r2SCAN predicts that CaMg2Rh2 (P4/mbm) has a Rh 4d electron count per atom (filled states) of 9.0 and a Rh 4d-band center vs. E_F (occupied states) of -1.61 eV. r²SCAN shifted to the HSE06 gap gives ZnCrTiS4 (Imma) a refractive index in the long-wavelength limit of 2.89, a high-frequency dielectric constant ε_∞ of 8.38, an index of refraction n for 589 nm light of 3.23, a birefringence Δn at long wavelengths of 0.148, an optical anisotropy Δn (589 nm) of 0.441 and an energy at which direct absorption first reaches 1 per micrometre of 1.72 eV. r²SCAN+rVV10 gives YIn2SnSe4 (P2/m) an optical absorption per unit volume of a small spherical particle in water between 400 and 700 nm of 8.8 μm²/μm³ and an optical absorption per unit volume of a small spherical particle in water between 700 and 1350 nm of 6.2 μm²/μm³. r2SCAN predicts that ZrTiMoIr (F-43m) has a bulk modulus B_0 of 201 GPa. r²SCAN + SOC predicts that Sc2FePt3Si4 (P-4m2) has an anisotropy constant K of 1.19 MJ/m³ and an E_MAE of 1.2 meV per magnetic atom. r²SCAN+rVV10 gives HgOsO4 (C2/c) a g(E_F) of 0.39 per eV per atom. r²SCAN shifted to the HSE06 gap + SOC gives Tl3ThCl7 (Cm) an energy at which direct absorption first reaches 1 per micrometre of 4.64 eV, a calculated absorption threshold measured from the band-gap energy of 0.12 eV, an energy at which direct absorption first reaches 10 per micrometre of 4.83 eV, a coefficient of direct absorption for 589 nm light of 0.00 per μm and an ideal PCE at 0.5 μm absorber thickness (direct transitions only) of 0.0 %. r2SCAN gives GaCr5Se8 (F-43m) a g(E_F) of 0.048 per eV per atom. r²SCAN+rVV10 shifted to the HSE06 gap gives Sr3BiAs (Pmmn) a refractive index along the a axis at 589 nm of 3.43, a refractive index at 589 nm for light polarized along b of 3.98 and a n_c(589 nm) of 4.10. r2SCAN predicts that BaMg5Ag2 (Immm) has a width of the hyperbolic frequency range of 0.00 eV and an average interband contribution to Im(ε) in the 800–2500 nm range of 40. r²SCAN+rVV10 gives ZnCr2Te4 (Fd-3m) a g(E_F) of 0.023 per eV per atom. r²SCAN+rVV10 predicts that YCo (R-3m) has a colour parameter L* of 77, a CIE a* of -3, a b* value of 3 and a C* (CIELAB color) of 4. r2SCAN predicts that Sc5Cu2Te (I4/mcm) has an average Bader volume per Sc atom of 13.7 Å³, an average Bader volume per Cu atom of 27.4 Å³ and an average Bader volume per Te atom of 37.5 Å³. r²SCAN+rVV10 gives Pb4O2SCl2 (C2/m) a Pb 6s electron count per atom (filled states) of 1.8, a Pb 6s-band center vs. VBM (occupied states) of -6.51 eV, a Pb 6p electron count per atom (filled states) of 1.1, a Pb 6p-band center vs. VBM (occupied states) of -3.09 eV, an O 2p electron count per atom (filled states) of 4.9 and an O 2p-band center vs. VBM (occupied states) of -2.81 eV. r2SCAN gives CuAs2O6 (P42/mnm) a μ_0M_s of 0.14 T and a spin polarization at E_F of -87 %. HSE06 predicts that CuMoF6 (I4/mmm) has a calculated electronic band gap of 2.12 eV. r²SCAN+rVV10 gives C22H34N2Ni2O20 (P-1) a stiffness coefficient c44 of 21.3 GPa, a stiffness coefficient c55 of 10.5 GPa, a stiffness coefficient c66 of 6.8 GPa, a stiffness coefficient c14 of -1.7 GPa, a stiffness coefficient c15 of 2.7 GPa and a stiffness coefficient c16 of 0.9 GPa. r2SCAN predicts that Sr2NiP2 (C2/m) has an interband part of Im ε(ω) at a photon energy of 0.5 eV of 8.6, an interband part of Im ε(ω) at a photon energy of 0.75 eV of 13, an interband part of Im ε(ω) at a photon energy of 1 eV of 6.5, an interband part of Im ε(ω) at a photon energy of 1.25 eV of 5.7, an interband part of Im ε(ω) at a photon energy of 1.5 eV of 13 and an interband part of Im ε(ω) at a photon energy of 2 eV of 9.3. r²SCAN+U predicts that CuHgMn2O6 (C2/m) has a heat of formation of -1.34 eV atom⁻¹. r2SCAN predicts that TlCoNpS3 (Cmcm) has a hole effective mass along the c axis of 2.1 m_e and a hole effective mass along the a axis of 3.8 m_e. r2SCAN gives Ti10Sn6B (P-31m) a mean atomic volume of 18.0 Å³ per atom. r2SCAN gives Nb2Ru3Sn (Cmmm) a mean Bader charge on niobium atoms of 1.22 e, a mean Bader charge on ruthenium atoms of -0.94 e and a mean Bader charge on tin atoms of 0.38 e. r2SCAN gives YCu4Ge2 (Cmmm) an interband part of Im ε(ω) at a photon energy of 3 eV of 9.7 and an interband part of Im ε(ω) at a photon energy of 5 eV of 7.6. r²SCAN+rVV10 gives Cs2NbI4F2 (I4/mmm) a mean atomic volume of 39.0 Å³ per atom.